Computed values

| crystal | space group | system | theory | fraction of the mode's kinetic energy on one O atom 1.69 Å from the defect Si atom | KE(defect Si)/KE(mode) | fraction of the mode's kinetic energy on one O atom 1.72 Å from the defect Si atom |
|---|---|---|---|---|---|---|
| HfO2 | Pca21 | N on O's site next to Si on Hf's site, charge +3, at a 3-fold site of O, C1 symmetry, local vibrational mode: the 2nd highest of 2 | r2SCAN | 0.40 | 0.32 | 0.08 |